DFT results

formula & case & theory & remark & classical capture barrier from the configuration-coordinate curves (electron capture at charge -1) [eV] & Marcus capture barrier (electron capture at charge -1) [eV] \\
\hline
monoclinic gallia & vacancy–H defect pair ($\mathrm{V_{Ga}}$–$\mathrm{H_{i}}$), Ga site surrounded by 4 O atoms averaging 1.84 Å away, m$_{tot}$(q = -1) = 1 μB, m$_{tot}$(q = -2) = 0 μB, q = -2 not in its ground-state configuration & r2SCAN & such barriers missed their lab check, and real ones can be far lower & 0.05 & 0.09 \\